DFT results

formula & space group & system & theory & remark & result \\
\hline
a-In–Ga–Zn–O with cation ratio In:Ga:Zn = 3:2:1 & - & O atom (bonded to 1 In, 2 Ga and 1 Zn; 3.46 Å from the defect) at an O vacancy (charge 0; the missing O was bonded to 1 In and 2 Ga; nearest metals In at 1.7 Å, Ga at 1.8 Å, Ga at 2.6 Å, Ga at 3.1 Å and In at 3.8 Å) & HSE06 on r2SCAN geometries & such values missed their lab check; a learned potential made the glass & quadrupole coupling C_Q of ¹⁷O -2.20 MHz \\
clean InAs(001)-β2(2×4) & - & reaction Si2H6(g) → SiH3* + SiH3* (dissociative adsorption; SiH3 goes to the In atom and SiH3 to the As atom) at a threefold atom at the trench's edge and the dimer atom that it bears (bare In and bare As), 2.96 nm² cell & transition-state theory on r2SCAN+rVV10 & this method missed its lab check on barriers & log10 of the rate of crossing the barrier in s⁻¹ (from the gas at 1 Torr, per free site, 400 °C) -5.7; log10 of the rate of crossing the barrier in s⁻¹ (from the gas at 1 Torr, per free site, 550 °C) -4.4; log10 of the rate of crossing the barrier in s⁻¹ (from the gas at 1 Torr, per free site, 700 °C) -3.4; log10 of the rate constant of crossing the barrier in s⁻¹ (from the adsorbed state, 400 °C) 1.0; log10 of the rate constant of crossing the barrier in s⁻¹ (from the adsorbed state, 550 °C) 3.0; log10 of the rate constant of crossing the barrier in s⁻¹ (from the adsorbed state, 700 °C) 4.4 \\
aqueous-phase [Te(C4H3O6)(OH)4]− & - & octahedral, singlet, ligand bound by 2 alcohol O, protonated at carboxyl O; ligand, in any protonation state: L-tartrate & B3LYP-D4/C-PCM with no outer waters & - & shortest bond length from Te to the ligand's alcohol O 2.009 Å; longest bond length from Te to the ligand's alcohol O 2.014 Å; shortest bond length from Te to hydroxide 1.940 Å; longest bond length from Te to hydroxide 2.004 Å \\
rutile TiO2–SnO2 with (100) superlattice ordering & - & 7 and 1 cation planes in turn, stress-free, space group P2, the ideal rutile cell's axes & DFT (PBEsol) & not checked against measurements; the rutile cell can't hold a distortion that may lower it & lattice constant a 4.622 Å; lattice constant b 4.614 Å; lattice constant c 2.975 Å; volume per formula unit 31.72 Å³ \\
Sc2O3 glass & - & one Ar atom & r2SCAN+rVV10 & not checked against measurements; a learned potential made the glass & solution energy at the lowest site (from the free gas, negative if bound, median over 5 cells) 1.94 eV; solution energy at the lowest site with zero-point energy (from the free gas, negative if bound, median over 5 cells) 1.97 eV \\
β-Ga2O3(010), bare and reconstructed & - & recoil ejection of Ga from the surface, kick along the outward normal to the Ga atom, which has 4 Ga-O bonds to the surface and lies 0.29 Å below the highest atom, 1.37 nm² cell at 0 K, one trajectory after a recoil of 14.6 eV & r2SCAN molecular dynamics & - & kinetic energy of the Ga along the normal (at 78.19 fs) 4.21 eV; kinetic energy of the Ga along the normal (at 91.75 fs) 3.67 eV; kinetic energy of the Ga along the normal (at 109.16 fs) 3.24 eV \\
one H2O molecule on free-standing graphene with a four-atom hole (one C and its three neighbours) & - & at the transition state for passing through & r2SCAN+rVV10 & - & longest O-H bond length in the molecule 0.960 Å; widening of the opening (mean in-plane move of the nearest atoms away from the guest) 0.11 Å; largest displacement of an atom of the sheet 0.17 Å; deformation energy of the sheet 0.40 eV \\
cubic Ni & Fm-3m, #225 & substrate-free layer, 1.4 nm thick, parallel to the (111) plane, 7 atomic layers, 300 K, current along [10-1] & r2SCAN on rescaled PBEsol geometries & not checked against measurements & ballistic conductance per width 26.9 G₀/nm; ballistic conductance per cross-sectional area 1.48 ×10¹⁵ S/m²; ratio to the bulk's ballistic conductance per area 0.874; ratio to the bulk's conductivity (at the same constant relaxation time) 0.920; share of the ballistic conductance in the majority spin channel 39 % \\
Si(100)(2×1) with two I atoms per dimer (one on each Si) & - & etch step (*Si)2(*SiI)SiI + H2O(g) → (*Si)2SiI(OH) + *SiHI (H2O breaking the Si-Si dimer bond), 1.18 nm² cell & r2SCAN+rVV10 & includes the strain of a crowded layer & length of the new Si-O bond in the product 1.65 Å; length of the new Si-H bond in the product 1.51 Å \\
a-In–Ga–Zn–O with cation ratio In:Ga:Zn = 3:1:1 & - & O atom (bonded to 3 In; 3.09 Å from the defect) at an O vacancy holding one H (charge -1; as H on metal; the missing O was bonded to 2 In, 1 Ga and 1 Zn; nearest metals Zn at 2.0 Å, Ga at 2.1 Å, In at 2.3 Å, In at 2.5 Å and In at 3.2 Å) & r2SCAN meta-GGA & such values missed their lab check; a learned potential made the glass; it may ionize in a larger cell; metals trap two of the electrons, and in HSE06 such forms are almost never as stable as charge +1 & quadrupole coupling C_Q of ¹⁷O 3.51 MHz; field-gradient asymmetry η 0.46 \\
reaction of Si(OH)3(OB(OH)2) with H2O2 in water to form B(OH)3 and Si(OH)3(OOH) & - & undissociated molecules at 1 mol/L in pure water, no explicit solvent & ωB97M-V/C-PCM//B3LYP-D4 & checked against only a few measurements & Gibbs energy of reaction at 25 °C 13.4 kJ/mol \\
adsorbate-free Cu (111) facet & - & Si atom (bonded to 2 H and 2 N, and to 2 Cu of the surface) of intact adsorbed SiH2(NHtBu)2, coverage 0.67 per nm² & PBEsol ΔSCF on r2SCAN+rVV10 geometries & not checked against measurements & core-level Si 2p3/2 binding-energy shift (relative to Si bonded to 2 H and 2 N in gaseous SiH2(NHtBu)2, after adding the adsorbate-free surface's work function) -0.46 eV \\